Calculated properties

Task: estimate the LDA result for the (11-20) surface of MgCd3STe3 (space group R3m) (8.9 Å film).
Answer: theoretical electronic band gap 1.7 eV

Q: What does PBEsol give for Cr substituting for V in Zr2TiVC4 (space group R3m) (1 in 4)?
A: The density of electronic states g(E) within roughly 0.4 eV on either side of the Fermi level is 0.300 states/eV per atom, the spin polarisation of the electronic states near the Fermi level is 3.73 %, the total magnetization of the cell is 1.133 μ_B and the maximum site-projected spin moment is 1.183 μ_B.

Q: What does optB88-vdW give for Nb3WMo6 (space group P21/m)?
A: The density of electronic states g(E) within roughly 0.4 eV on either side of the Fermi level is 0.541 states/eV per atom.

Q: What does PBEsol give for Li2PbMnCl6 (space group R-3)?
A: The electron effective mass m* is 1.33 m_0.

Task: estimate the PBEsol result for a (110)-oriented surface of Co3Al2Si (space group P4/mmm) (5.9 Å slab).
Answer: density of electronic states g(E) within roughly 0.2 eV on either side of the Fermi level 0.552 states/eV per atom, spin polarisation of the electronic states near the Fermi level -1.52 % and maximum site-projected spin moment 0.156 μ_B

Task: estimate the r2SCAN+D3(BJ)-ATM result for a magnesium-on-aluminum substitution (site 3 of 3) in In2Ga2Al3N7 (space group Cm) (1 in every 6 substituted) (remark: doubtful: the moment doesn't fit the electron count, so bands are partly filled on this k-mesh).
Answer: total magnetization of the cell 0.688 μ_B and maximum site-projected spin moment 0.138 μ_B

Task: estimate the WC+U result for KNbO3 (space group P4mm).
Answer: theoretical largest spacing between adjacent energy levels near the Fermi level 1.560 eV and theoretical HOMO-LUMO energy gap ΔE_HL 1.560 eV

Task: estimate the N12 result for a (110)-oriented surface of Ca2Hf3O8 (space group C2/m) (5.5 Å slab) (remark: doubtful: it includes the strain energy of another functional's geometry).
Answer: γ_surf 1.1 J/m²

Q: What does WC give for a neutral sulfur vacancy (site 2 of 2) in Mg3S2Se (space group Cc) (vs. pure elements, 48 atoms/cell) (remark: doubtful: it includes the strain energy of another functional's geometry)?
A: The ΔE_f is 4.1 eV.

Q: What does PBEsol give for the (100) surface of MgHg2Zn2Se5 (space group I-4m2) (8.3 Å film)?
A: The EA is 4.4 eV.

Task: estimate the OFR2 result for Sb substituting for Pd in PdAl2 (space group Fm-3m) (1 in 16) (remark: doubtful: it includes the strain energy of another functional's geometry).
Answer: energy of substitution 1.8 eV

Task: estimate the HSE06 result for a (100)-oriented surface of Fe3Ni2 (space group Pmna) (6.0 Å slab) (remark: doubtful: the cells may be in different spin or electronic states, so their differences needn't come from the stated change).
Answer: net spin moment 2.2 μ_B/atom